Compound; Symmetry; Case; Theory; DOS near EF (about ±0.2 eV) [states/eV per atom]
potassium hexachlorotechnetate; -; (111)-cut slab, ~11 Å thick, outermost K replaced by Rb; vdW-DF3-opt1; 1.282
PtCu3; I4/mmm; (100) surface, 3.7 Å film; MVS; 0.408
Ru2CoNiAl4; I4/mmm, tetragonal; (100) slab, 10.4 Å slab; rev-vdW-DF2; 0.640
La5Ag4; C2/m, monoclinic; (010) slab, 4.0 Å slab; r2SCAN+D3(BJ)+SOC; 1.368
Ti4Co5Cu; P4/mmm; (110) surface, 8.4 Å film; hybrid DFT (HSE06); 0.367
Hf6In2N; P-3m1; (0001) surface, 20.4 Å film; DFT-LDA; 1.150
YSc2Ni3; P4/mmm, tetragonal; -; optPBE-vdW; 0.697
TiV2C2; R-3m; (11-20) surface, 10.3 Å film; v2-sregTM; 0.602